DFT results

amorphous oxide of Ga and Zn in the atomic ratio 5:1, Ga atom (bonded to 4 O; 3.37 Å from the defect) at an O vacancy holding two H (charge 0; as two H on metals; the missing O was bonded to 3 Ga; nearest metals Ga at 1.8 Å, Ga at 2.1 Å, Ga at 2.2 Å, Ga at 3.1 Å and Zn at 3.4 Å); r2SCAN meta-GGA (remark: not checked against measurements; a learned potential made the glass; with the core hole its sign may differ); initial-state contribution to the Ga 1s binding energy shift from the average over Ga atoms in the defect-free film: -0.07 eV; ΔEB(Ga 1s, initial state) with respect to the same site in the defect-free cell: -0.15 eV
a-In–Ga–Zn–O with cation ratio In:Ga:Zn = 2:3:1, Ga atom (bonded to 4 O; 3.95 Å from the defect) at an O vacancy holding one H (charge -1; as H on metal; the missing O was bonded to 1 In, 1 Ga and 1 Zn; nearest metals In at 1.8 Å, Zn at 2.1 Å, Ga at 2.3 Å, In at 3.2 Å and In at 3.3 Å); r2SCAN meta-GGA (remark: not checked against measurements; a learned potential made the glass; it may ionize in a larger cell; metals trap two of the electrons, and in HSE06 such forms are almost never as stable as charge +1; includes a lasting rearrangement of the glass; without the cell's charged background, about 0.2 eV higher per unit of positive charge; with the core hole its sign may differ); initial-state contribution to the Ga 1s binding energy shift from the average over Ga atoms in the defect-free film: 0.23 eV; ΔEB(Ga 1s, initial state) with respect to the same site in the defect-free cell: -0.08 eV
amorphous oxide of In and Ga in the atomic ratio 1:5, Ga atom (bonded to 5 O; 3.75 Å from the defect) at an O vacancy holding one H (charge -1; as H on metal; the missing O was bonded to 3 Ga; nearest metals Ga at 1.4 Å, Ga at 1.9 Å, Ga at 2.0 Å, Ga at 3.2 Å and Ga at 3.5 Å); r2SCAN meta-GGA (remark: not checked against measurements; a learned potential made the glass; metals trap two of the electrons, and in HSE06 such forms are almost never as stable as charge +1; without the cell's charged background, about 0.2 eV higher per unit of positive charge; with the core hole its sign may differ); initial-state contribution to the Ga 1s binding energy shift from the average over Ga atoms in the defect-free film: 0.31 eV; ΔEB(Ga 1s, initial state) with respect to the same site in the defect-free cell: 0.06 eV
amorphous oxide of In and Ga in the atomic ratio 1:2, Ga atom (with a share of the trapped electrons; neighbours O at 1.87, 1.96 and 2.21 Å; nearest metal In at 2.68 Å; 1.25 Å from the defect) at an O vacancy (charge 0; the missing O was bonded to 1 In and 2 Ga; nearest metals Ga at 1.2 Å, In at 2.2 Å, Ga at 2.6 Å, Ga at 2.8 Å and Ga at 3.5 Å); r2SCAN meta-GGA (remark: not checked against measurements; a learned potential made the glass; with the core hole its sign may differ); initial-state contribution to the Ga 1s binding energy shift from the average over Ga atoms in the defect-free film: 0.07 eV; ΔEB(Ga 1s, initial state) with respect to the same site in the defect-free cell: 0.05 eV
amorphous In-Ga-Zn oxide (In:Ga:Zn = 1:4:1), Ga atom (bonded to 4 O; 3.30 Å from the defect) at interstitial H (charge -1; as a hydroxyl; nearest metals Ga at 2.4 Å, Zn at 2.4 Å, Ga at 2.5 Å, Ga at 2.5 Å and In at 2.8 Å); r2SCAN meta-GGA (remark: not checked against measurements; a learned potential made the glass; metals trap two of the electrons, and in HSE06 such forms are almost never as stable as charge +1; without the cell's charged background, about 0.2 eV higher per unit of positive charge; with the core hole its sign may differ); initial-state contribution to the Ga 1s binding energy shift from the average over Ga atoms in the defect-free film: -0.09 eV; ΔEB(Ga 1s, initial state) with respect to the same site in the defect-free cell: -0.09 eV
amorphous oxide of In and Ga in the atomic ratio 1:1, Ga atom (bonded to 4 O; to 5 O without the defect; 2.86 Å from the defect) at interstitial H (charge -1; as H on metal; nearest metals Ga at 1.5 Å, Ga at 2.6 Å, Ga at 2.9 Å, In at 2.9 Å and Ga at 3.0 Å); r2SCAN meta-GGA (remark: not checked against measurements; a learned potential made the glass; usually not the lowest form at this charge; includes a lasting rearrangement of the glass; without the cell's charged background, about 0.2 eV higher per unit of positive charge; with the core hole its sign may differ); initial-state contribution to the Ga 1s binding energy shift from the average over Ga atoms in the defect-free film: -0.32 eV; ΔEB(Ga 1s, initial state) with respect to the same site in the defect-free cell: -0.30 eV
amorphous Ga-Zn oxide (Ga:Zn = 1:1), Ga atom (bonded to 4 O; 3.46 Å from the defect) at interstitial H (charge +1; as a hydroxyl; nearest metals Ga at 2.3 Å, Zn at 2.4 Å, Zn at 2.5 Å, Ga at 2.7 Å and Ga at 2.8 Å); r2SCAN meta-GGA (remark: not checked against measurements; a learned potential made the glass; without the cell's charged background, about 0.2 eV higher per unit of positive charge; with the core hole its sign may differ); initial-state contribution to the Ga 1s binding energy shift from the average over Ga atoms in the defect-free film: 0.55 eV; ΔEB(Ga 1s, initial state) with respect to the same site in the defect-free cell: 0.12 eV
amorphous oxide of Ga and Zn in the atomic ratio 2:1, Ga atom (bonded to 4 O; 3.67 Å from the defect) at an O vacancy with one H 2.2 Å away (charge -1; as H on metal; the missing O was bonded to 2 Ga and 1 Zn; the metals nearest to the vacant site are Ga at 1.2 Å, Zn at 1.9 Å, Ga at 2.4 Å, Ga at 2.7 Å and Zn at 3.1 Å); r2SCAN meta-GGA (remark: not checked against measurements; a learned potential made the glass; metals trap two of the electrons; without the cell's charged background, about 0.2 eV higher per unit of positive charge; with the core hole its sign may differ); initial-state contribution to the Ga 1s binding energy shift from the average over Ga atoms in the defect-free film: -0.17 eV; ΔEB(Ga 1s, initial state) with respect to the same site in the defect-free cell: -0.15 eV
amorphous oxide of In and Ga in the atomic ratio 2:1, Ga atom (bonded to 6 O; to 5 O without the defect; 2.60 Å from the defect) at an O vacancy (charge +2; the missing O was bonded to 2 In and 2 Ga; nearest metals In at 1.8 Å, Ga at 2.1 Å, In at 2.2 Å, Ga at 2.6 Å and Ga at 3.4 Å); r2SCAN meta-GGA (remark: not checked against measurements; a learned potential made the glass; includes a lasting rearrangement of the glass; without the cell's charged background, about 0.2 eV higher per unit of positive charge; with the core hole its sign may differ); initial-state contribution to the Ga 1s binding energy shift from the average over Ga atoms in the defect-free film: -0.10 eV; ΔEB(Ga 1s, initial state) with respect to the same site in the defect-free cell: -0.20 eV
a-In–Ga–Zn–O with cation ratio In:Ga:Zn = 3:1:1, Ga atom (bonded to 4 O; 3.69 Å from the defect) at an O vacancy (charge 0; the missing O was bonded to 3 In; nearest metals In at 1.7 Å, In at 1.9 Å, In at 2.0 Å, In at 3.6 Å and Zn at 3.7 Å); r2SCAN meta-GGA (remark: not checked against measurements; a learned potential made the glass; with the core hole its sign may differ); initial-state contribution to the Ga 1s binding energy shift from the average over Ga atoms in the defect-free film: -0.02 eV; ΔEB(Ga 1s, initial state) with respect to the same site in the defect-free cell: 0.07 eV